## Ge3As2 (C2/m), temperature: 300
Boltzmann equation in PET-MAD, on a structure that the potential relaxed and DFT didn't results
share of the lattice thermal conductivity that is tunnelling between modes at 300 K by the Boltzmann equation in a learned potential: 0.45 %
share of the heat-carrying phonons' scattering that is by four-phonon collisions at 300 K by the Boltzmann equation in a learned potential: 9.8 %
free path beyond which half of the heat is carried at 300 K by the Boltzmann equation in a learned potential: 92.4 nm
lattice thermal conductivity along a at 300 K by the Boltzmann equation in a learned potential: 8.39 W/(m K)
lattice thermal conductivity along b at 300 K by the Boltzmann equation in a learned potential: 25.53 W/(m K)
lattice thermal conductivity along c at 300 K by the Boltzmann equation in a learned potential: 12.15 W/(m K)

## Sn4Ru3Sb3 (Im-3m), temperature: 300, grain: 50
Boltzmann equation in PET-MAD, on a structure that the potential relaxed and DFT didn't results
share of the lattice thermal conductivity that is tunnelling between modes at 300 K by the Boltzmann equation in a learned potential: 8.69 %
share of the heat-carrying phonons' scattering that is by four-phonon collisions at 300 K by the Boltzmann equation in a learned potential: 4.7 %
free path beyond which half of the heat is carried at 300 K by the Boltzmann equation in a learned potential: 36.7 nm
lattice thermal conductivity along a at 300 K by the Boltzmann equation in a learned potential: 3.20 W/(m K)
lattice thermal conductivity along b at 300 K by the Boltzmann equation in a learned potential: 3.20 W/(m K)
lattice thermal conductivity along c at 300 K by the Boltzmann equation in a learned potential: 3.20 W/(m K)

## Ba3AlO4F (Pnma), temperature: 300
Boltzmann equation in PET-MAD, on a structure that the potential relaxed and DFT didn't results
share of the lattice thermal conductivity that is tunnelling between modes at 300 K by the Boltzmann equation in a learned potential: 26.96 %
share of the heat-carrying phonons' scattering that is by four-phonon collisions at 300 K by the Boltzmann equation in a learned potential: 7.5 %
free path beyond which half of the heat is carried at 300 K by the Boltzmann equation in a learned potential: 12.6 nm
lattice thermal conductivity along a at 300 K by the Boltzmann equation in a learned potential: 1.36 W/(m K)
lattice thermal conductivity along b at 300 K by the Boltzmann equation in a learned potential: 1.35 W/(m K)
lattice thermal conductivity along c at 300 K by the Boltzmann equation in a learned potential: 1.26 W/(m K)

## MgAlON (R3m), temperature: 300, grain: 20
Boltzmann equation in PET-MAD, on a structure that the potential relaxed and DFT didn't results
share of the lattice thermal conductivity that is tunnelling between modes at 300 K by the Boltzmann equation in a learned potential: 0.30 %
share of the heat-carrying phonons' scattering that is by four-phonon collisions at 300 K by the Boltzmann equation in a learned potential: 2.7 %
free path beyond which half of the heat is carried at 300 K by the Boltzmann equation in a learned potential: 92.4 nm
lattice thermal conductivity along a at 300 K by the Boltzmann equation in a learned potential: 135.55 W/(m K)
lattice thermal conductivity along b at 300 K by the Boltzmann equation in a learned potential: 135.55 W/(m K)
lattice thermal conductivity along c at 300 K by the Boltzmann equation in a learned potential: 90.07 W/(m K)

## Ag4Al3Ge3O12I (P-43n), temperature: 300
Boltzmann equation in PET-MAD, on a structure that the potential relaxed and DFT didn't results
share of the lattice thermal conductivity that is tunnelling between modes at 300 K by the Boltzmann equation in a learned potential: 25.55 %
share of the heat-carrying phonons' scattering that is by four-phonon collisions at 300 K by the Boltzmann equation in a learned potential: 9.6 %
free path beyond which half of the heat is carried at 300 K by the Boltzmann equation in a learned potential: 40.0 nm
lattice thermal conductivity along a at 300 K by the Boltzmann equation in a learned potential: 1.35 W/(m K)
lattice thermal conductivity along b at 300 K by the Boltzmann equation in a learned potential: 1.35 W/(m K)
lattice thermal conductivity along c at 300 K by the Boltzmann equation in a learned potential: 1.35 W/(m K)

## Pd3CuO4 (Cmmm), temperature: 300
Boltzmann equation in PET-MAD, on a structure that the potential relaxed and DFT didn't results
share of the lattice thermal conductivity that is tunnelling between modes at 300 K by the Boltzmann equation in a learned potential: 0.00 %
share of the heat-carrying phonons' scattering that is by four-phonon collisions at 300 K by the Boltzmann equation in a learned potential: 8.0 %
free path beyond which half of the heat is carried at 300 K by the Boltzmann equation in a learned potential: 110.2 nm
lattice thermal conductivity along a at 300 K by the Boltzmann equation in a learned potential: 36.18 W/(m K)
lattice thermal conductivity along b at 300 K by the Boltzmann equation in a learned potential: 54.12 W/(m K)
lattice thermal conductivity along c at 300 K by the Boltzmann equation in a learned potential: 45.16 W/(m K)

## BiSrCsO3 (P3), temperature: 300
Boltzmann equation in PET-MAD, on a structure that the potential relaxed and DFT didn't results
share of the lattice thermal conductivity that is tunnelling between modes at 300 K by the Boltzmann equation in a learned potential: 14.99 %
share of the heat-carrying phonons' scattering that is by four-phonon collisions at 300 K by the Boltzmann equation in a learned potential: 9.5 %
free path beyond which half of the heat is carried at 300 K by the Boltzmann equation in a learned potential: 19.1 nm
lattice thermal conductivity along a at 300 K by the Boltzmann equation in a learned potential: 1.65 W/(m K)
lattice thermal conductivity along b at 300 K by the Boltzmann equation in a learned potential: 1.65 W/(m K)
lattice thermal conductivity along c at 300 K by the Boltzmann equation in a learned potential: 0.54 W/(m K)

## gallium borate (R-3c), temperature: 300
Boltzmann equation in PET-MAD, on a structure that the potential relaxed and DFT didn't results
share of the lattice thermal conductivity that is tunnelling between modes at 300 K by the Boltzmann equation in a learned potential: 2.45 %
share of the heat-carrying phonons' scattering that is by four-phonon collisions at 300 K by the Boltzmann equation in a learned potential: 3.4 %
free path beyond which half of the heat is carried at 300 K by the Boltzmann equation in a learned potential: 29.7 nm
lattice thermal conductivity along a at 300 K by the Boltzmann equation in a learned potential: 14.95 W/(m K)
lattice thermal conductivity along b at 300 K by the Boltzmann equation in a learned potential: 14.95 W/(m K)
lattice thermal conductivity along c at 300 K by the Boltzmann equation in a learned potential: 16.27 W/(m K)

## copper aluminum disulfide (P-4m2), temperature: 300
Boltzmann equation in PET-MAD, on a structure that the potential relaxed and DFT didn't results
share of the lattice thermal conductivity that is tunnelling between modes at 300 K by the Boltzmann equation in a learned potential: 1.12 %
share of the heat-carrying phonons' scattering that is by four-phonon collisions at 300 K by the Boltzmann equation in a learned potential: 17.4 %
free path beyond which half of the heat is carried at 300 K by the Boltzmann equation in a learned potential: 137.4 nm
lattice thermal conductivity along a at 300 K by the Boltzmann equation in a learned potential: 10.29 W/(m K)
lattice thermal conductivity along b at 300 K by the Boltzmann equation in a learned potential: 10.29 W/(m K)
lattice thermal conductivity along c at 300 K by the Boltzmann equation in a learned potential: 6.18 W/(m K)

## GaInO3 (P63/mmc), temperature: 300
Boltzmann equation in PET-MAD, on a structure that the potential relaxed and DFT didn't results
share of the lattice thermal conductivity that is tunnelling between modes at 300 K by the Boltzmann equation in a learned potential: 1.33 %
share of the heat-carrying phonons' scattering that is by four-phonon collisions at 300 K by the Boltzmann equation in a learned potential: 4.2 %
free path beyond which half of the heat is carried at 300 K by the Boltzmann equation in a learned potential: 87.8 nm
lattice thermal conductivity along a at 300 K by the Boltzmann equation in a learned potential: 24.62 W/(m K)
lattice thermal conductivity along b at 300 K by the Boltzmann equation in a learned potential: 24.62 W/(m K)
lattice thermal conductivity along c at 300 K by the Boltzmann equation in a learned potential: 18.47 W/(m K)

## Co2Yb2Ba3N4 (Pccn), temperature: 300
Boltzmann equation in PET-OMat, on a structure that the potential relaxed and DFT didn't results
share of the lattice thermal conductivity that is tunnelling between modes at 300 K by the Boltzmann equation in a learned potential: 13.09 %
share of the heat-carrying phonons' scattering that is by four-phonon collisions at 300 K by the Boltzmann equation in a learned potential: 9.1 %
free path beyond which half of the heat is carried at 300 K by the Boltzmann equation in a learned potential: 30.5 nm
lattice thermal conductivity along a at 300 K by the Boltzmann equation in a learned potential: 1.27 W/(m K)
lattice thermal conductivity along b at 300 K by the Boltzmann equation in a learned potential: 1.62 W/(m K)
lattice thermal conductivity along c at 300 K by the Boltzmann equation in a learned potential: 1.77 W/(m K)

## WTa2EuS6 (P-62m), temperature: 300
Boltzmann equation in PET-OMat, on a structure that the potential relaxed and DFT didn't results
share of the lattice thermal conductivity that is tunnelling between modes at 300 K by the Boltzmann equation in a learned potential: 0.66 %
share of the heat-carrying phonons' scattering that is by four-phonon collisions at 300 K by the Boltzmann equation in a learned potential: 7.1 %
free path beyond which half of the heat is carried at 300 K by the Boltzmann equation in a learned potential: 75.3 nm
lattice thermal conductivity along a at 300 K by the Boltzmann equation in a learned potential: 14.61 W/(m K)
lattice thermal conductivity along b at 300 K by the Boltzmann equation in a learned potential: 14.61 W/(m K)
lattice thermal conductivity along c at 300 K by the Boltzmann equation in a learned potential: 3.91 W/(m K)

## Ta4Cu2O11 (C2/c), temperature: 300
Boltzmann equation in PET-MAD, on a structure that the potential relaxed and DFT didn't results
share of the lattice thermal conductivity that is tunnelling between modes at 300 K by the Boltzmann equation in a learned potential: 47.12 %
share of the heat-carrying phonons' scattering that is by four-phonon collisions at 300 K by the Boltzmann equation in a learned potential: 10.4 %
free path beyond which half of the heat is carried at 300 K by the Boltzmann equation in a learned potential: 1.8 nm
lattice thermal conductivity along a at 300 K by the Boltzmann equation in a learned potential: 1.37 W/(m K)
lattice thermal conductivity along b at 300 K by the Boltzmann equation in a learned potential: 1.29 W/(m K)
lattice thermal conductivity along c at 300 K by the Boltzmann equation in a learned potential: 1.84 W/(m K)

## ScS2 (P-1), temperature: 300
Boltzmann equation in PET-MAD, on a structure that the potential relaxed and DFT didn't results
share of the lattice thermal conductivity that is tunnelling between modes at 300 K by the Boltzmann equation in a learned potential: 4.78 %
share of the heat-carrying phonons' scattering that is by four-phonon collisions at 300 K by the Boltzmann equation in a learned potential: 7.5 %
free path beyond which half of the heat is carried at 300 K by the Boltzmann equation in a learned potential: 12.5 nm
lattice thermal conductivity along a at 300 K by the Boltzmann equation in a learned potential: 4.81 W/(m K)
lattice thermal conductivity along b at 300 K by the Boltzmann equation in a learned potential: 4.03 W/(m K)
lattice thermal conductivity along c at 300 K by the Boltzmann equation in a learned potential: 4.02 W/(m K)

## ZnBeTe2 (P-4m2), temperature: 300
Boltzmann equation in PET-MAD, on a structure that the potential relaxed and DFT didn't results
share of the lattice thermal conductivity that is tunnelling between modes at 300 K by the Boltzmann equation in a learned potential: 0.66 %
share of the heat-carrying phonons' scattering that is by four-phonon collisions at 300 K by the Boltzmann equation in a learned potential: 10.5 %
free path beyond which half of the heat is carried at 300 K by the Boltzmann equation in a learned potential: 278.5 nm
lattice thermal conductivity along a at 300 K by the Boltzmann equation in a learned potential: 21.14 W/(m K)
lattice thermal conductivity along b at 300 K by the Boltzmann equation in a learned potential: 21.14 W/(m K)
lattice thermal conductivity along c at 300 K by the Boltzmann equation in a learned potential: 12.71 W/(m K)

## CuCaO2 (P4/mmm), temperature: 300
Boltzmann equation in PET-OMat, on a structure that the potential relaxed and DFT didn't results
share of the lattice thermal conductivity that is tunnelling between modes at 300 K by the Boltzmann equation in a learned potential: 5.21 %
share of the heat-carrying phonons' scattering that is by four-phonon collisions at 300 K by the Boltzmann equation in a learned potential: 17.3 %
free path beyond which half of the heat is carried at 300 K by the Boltzmann equation in a learned potential: 8.2 nm
lattice thermal conductivity along a at 300 K by the Boltzmann equation in a learned potential: 8.25 W/(m K)
lattice thermal conductivity along b at 300 K by the Boltzmann equation in a learned potential: 8.25 W/(m K)
lattice thermal conductivity along c at 300 K by the Boltzmann equation in a learned potential: 4.15 W/(m K)